crystal; space group; functional; density of states within about 0.2 eV of the Fermi level [states/eV per atom]; energy relative to the Fm-3m structure [meV/atom]
Cu2Ge; P4/nmm; r2SCAN meta-GGA; 0.330; -72.10